(010) Au5Cu surface [Cmmm, No. 65], t_film = 12.2 Å / HSE12s / workfunction 4.8 eV
InNbO3 [R-3, No. 148], two-dimensional (2D) nanosheet, thickness of 2 layers / HSE / ionisation energy 4.4 eV
NbCo3C4 [Pm-3m, No. 221] / HSE / enthalpy of formation 0.7 eV/atom
YNi2Ga [P63/mmc, No. 194] / GGA-PBEsol / incompressibility 104 GPa
ordered Mg0.75Hg0.25Te0.5Se0.5 [Cmm2, No. 35] / PET-OMat-S (machine-learned potential) / speed of sound (shear waves, polycrystal) 1.747 km s⁻¹ / θD from elastic constants 185.2 K
4Hb-TaS2 [P63/mmc], Nb substituting for Ta (site 1 of 2), 1 in 12 / r2SCAN+D3(BJ) / mean density of states in a window of roughly ±0.4 eV centred on EF 0.515 states/eV per atom
L10 NiFe [P4/mmm, No. 123], arsenic-for-iron substitution, sublattice concentration 1/16 / GGA-PBEsol / mean density of states in a window of roughly ±0.4 eV centred on EF 0.803 states/eV per atom / spin polarisation in the vicinity of the Fermi level -29.01 % / total spin magnetic moment of the cell 47.38 μB / largest on-site spin moment 2.590 μB
Ti2Ru3Ga [P-3m1, No. 164] / GGA-PBEsol / mean density of states in a window of roughly ±0.4 eV centred on EF 0.581 states/eV per atom / Voigt–Reuss–Hill shear modulus 100.8 GPa / Hill-averaged Young's modulus 264.4 GPa / C11 367.0 GPa / C12 170.6 GPa / C13 167.0 GPa
Sc2Zr2N3, thin (001)-oriented layer, approximately 11 Å thick, indexed in the ordered unit cell, with Ti on the outermost Zr sites / r²SCAN / magnetization M 0.2 μB/atom
Te3Se4 [C2/m] / ωB97X (remark: doubtful) / computed largest Eg near the Fermi energy 4.405 eV / computed HOMO-LUMO energy gap ΔEHL 4.405 eV
SrAg9Zn3 [P-1, No. 2], neutral silver-site vacancy (12-fold site), 26 atoms per supercell, pure elements as reference / HSE (remark: doubtful: it includes the strain energy of another functional's geometry) / energy of formation 0.8 eV
Rb2PdPtO4 [Pm, No. 6], neutral rubidium-site vacancy (next to 6 O and 3 Pt), 32 atoms per supercell, pure elements as reference / GGA-PBEsol (remark: doubtful: it relaxed to a cell whose proportions differ from the given one's by over 8%) / energy of formation 3.1 eV
(11-20) Ti2Ru4PtAl3 surface [R3m, No. 160], t_film = 6.4 Å / GGA-PBEsol / mean density of states in a window of roughly ±0.2 eV centred on EF 0.670 states/eV per atom
CsTlTe [P3m1] / r²SCAN / enthalpy of formation -0.8 eV/atom
ordered Hf0.5Zr0.5O2 [I41md, No. 109], tantalum-for-hafnium substitution, sublattice concentration 1/4 / DD-RSH-CAM / computed largest Eg near the Fermi energy 4.266 eV / computed HOMO-LUMO energy gap ΔEHL 2.254 eV / total spin magnetic moment of the cell 1 μB / largest on-site spin moment 0.498 μB
WPd12Sn3 [P4/mmm, No. 123], platinum-for-palladium substitution (site 3 of 5), 8.33% Pt substitution / r²SCAN / mean density of states in a window of roughly ±0.4 eV centred on EF 0.495 states/eV per atom
(10-10) Ca6Pd2Ge surface [P-62m, No. 189], t_film = 6.7 Å / r2SCAN+SOC / computed band-gap energy 0.0 eV
RhSbO4 [P21/c], (010) surface, 6.9 Å film / r²SCAN (remark: doubtful: this method may have relaxed the cell to another structure than the given one) / ionisation energy 6.7 eV
InSn3Se4 [P4/mmm, No. 123] / r2SCAN+SOC / mean density of states in a window of roughly ±0.4 eV centred on EF 0.202 states/eV per atom
Pd7Ni5, thin (100)-oriented layer, thickness ~11 Å, Au replacing the outermost Ni atoms / DFT-LDA / magnetization M 0.4 μB/atom
(101) Rh5AgIn4 surface [P4/mmm, No. 123], t_film = 9.4 Å / HSE12s / workfunction 3.8 eV
(110) TiMnIrSn surface [F-43m, No. 216], t_film = 8.7 Å / MGGAC (remark: doubtful) / magnetization M 1.0 μB/atom
(110) Sc2TiZn3 surface [P4/mmm, No. 123], t_film = 4.6 Å / r²SCAN / mean density of states in a window of roughly ±0.2 eV centred on EF 1.229 states/eV per atom
YSb4Te7 [P-3m1, No. 164], tin-for-antimony substitution (3-fold site), sublattice concentration 1/12 / rVV10 / substitution energy E_sub -1.0 eV
(010) TaAu5 surface [Amm2, No. 38], t_film = 4.2 Å / HSE (remark: doubtful: it includes the strain energy of another functional's geometry) / surface energy σ 1.2 J/m^2
HfCo2B2 [I4/mmm], F substituting for B, 1 in 10 / GGA-PBEsol / mean density of states in a window of roughly ±0.4 eV centred on EF 0.607 states/eV per atom
ordered In0.75Al0.25N [Pc, No. 7], neutral nitrogen-site vacancy (site 3 of 4), 32 atoms per supercell, pure elements as reference / r²SCAN / energy of formation 2.7 eV
ScTiNi [Pnma, No. 62], zirconium-for-scandium substitution, sublattice concentration 1/8 / r²SCAN / lattice constant a 6.275 angstrom / cell length b 4.330 angstrom / c 7.390 angstrom / average distance from the dopant site to its nearest neighbor 2.527 angstrom / volumetric strain based on volume per atom 0.040 %
La3Zn2CdGa9 [F222, No. 22] / MACE-MPA-0 (machine-learned potential) / incompressibility 67 GPa
ordered Zr0.5Ti0.5PdCuAl [P-4m2, No. 115], tungsten-for-titanium substitution, sublattice concentration 1/4 / SOGGA (remark: doubtful: it includes the strain energy of another functional's geometry) / substitution energy E_sub 2.2 eV
SrBiO3, thin (11-20)-oriented layer, thickness ≈ 12 Å, indices referred to the ordered cell / HSE / electron affinity (EA) 3.8 eV
(010) Ga2SSeTe surface [Cm, No. 8], t_film = 9.7 Å / HISS / electron affinity (EA) 3.6 eV